First-principles data

Calculations on K3BI6 (space group C2/m) with diffusion Monte Carlo on cohesion (with LDA's fixed nodes, against r²SCAN) yield a ΔE_coh (DMC − DFT) of 0.04 eV atom⁻¹.
With diffusion Monte Carlo on cohesion (with LDA's fixed nodes, against r²SCAN), we obtain for aluminium antimonate (space group R32) a ΔE_coh (DMC − DFT) of 0.07 eV atom⁻¹.
Calculations on BeSeO4 (space group I-4) with diffusion Monte Carlo on cohesion (with LDA's fixed nodes, against r²SCAN) yield a ΔE_coh (DMC − DFT) of -0.07 eV atom⁻¹.
Calculations on bromellite (beryllium monoxide) with diffusion Monte Carlo on cohesion (with LDA's fixed nodes, against r²SCAN) yield a ΔE_coh (DMC − DFT) of -0.19 eV atom⁻¹.
Calculations on Si3B22C4 (space group Cm) with diffusion Monte Carlo on cohesion (with LDA's fixed nodes, against r²SCAN) yield a ΔE_coh (DMC − DFT) of -0.15 eV atom⁻¹.
With diffusion Monte Carlo on cohesion (with LDA's fixed nodes, against r²SCAN), we obtain for wurtzite boron monophosphide (space group P63mc) a ΔE_coh (DMC − DFT) of -0.07 eV atom⁻¹.
With diffusion Monte Carlo on cohesion (with LDA's fixed nodes, against r²SCAN), we obtain for Rb8C2I3Br3 (space group R-3m) a ΔE_coh (DMC − DFT) of 0.09 eV atom⁻¹.
Calculations on CaBe4CN2 (space group R-3m) with diffusion Monte Carlo on cohesion (with LDA's fixed nodes, against r²SCAN) yield a ΔE_coh (DMC − DFT) of -0.25 eV atom⁻¹.
With diffusion Monte Carlo on cohesion (with LDA's fixed nodes, against r²SCAN), we obtain for β-strontium dibromide a ΔE_coh (DMC − DFT) of 0.10 eV atom⁻¹.
Calculations on Sr2C3 (space group C2/m) with diffusion Monte Carlo on cohesion (with LDA's fixed nodes, against r²SCAN+rVV10) yield a ΔE_coh (DMC − DFT) of -0.27 eV atom⁻¹.
With diffusion Monte Carlo on cohesion (with LDA's fixed nodes, against r²SCAN), we obtain for Be5CN2 (space group R-3m) a ΔE_coh (DMC − DFT) of -0.28 eV atom⁻¹.
With diffusion Monte Carlo on cohesion (with LDA's fixed nodes, against r²SCAN), we obtain for calcite-type aluminium orthoborate a ΔE_coh (DMC − DFT) of -0.02 eV atom⁻¹.
Calculations on Cs3Ba2Mg3I13 (space group P63/m) with diffusion Monte Carlo on cohesion (with LDA's fixed nodes, against r²SCAN) yield a ΔE_coh (DMC − DFT) of 0.10 eV atom⁻¹.
Calculations on NaAl(CO3)2 (space group R-3) with diffusion Monte Carlo on cohesion (with LDA's fixed nodes, against r²SCAN) yield a ΔE_coh (DMC − DFT) of -0.02 eV atom⁻¹.
With diffusion Monte Carlo on cohesion (with LDA's fixed nodes, against r²SCAN), we obtain for SrMgF4 (space group Cmc21) a ΔE_coh (DMC − DFT) of -0.03 eV atom⁻¹.
Calculations on SiBI7 (space group R3) with diffusion Monte Carlo on cohesion (with LDA's fixed nodes, against r²SCAN) yield a ΔE_coh (DMC − DFT) of 0.06 eV atom⁻¹.
Calculations on rutile-type ZrO2 (space group P42/mnm) with diffusion Monte Carlo on cohesion (with LDA's fixed nodes, against r²SCAN+rVV10) yield a ΔE_coh (DMC − DFT) of -0.02 eV atom⁻¹.